Calculated properties

## YSc2In3N6 (space group I4mm, tetragonal)
optB88-vdW results
remark: doubtful: it includes the strain energy of another functional's geometry
energy per atom referenced to the P4mm-ordered phase with 40% unlike pairs: -5.509 meV per atom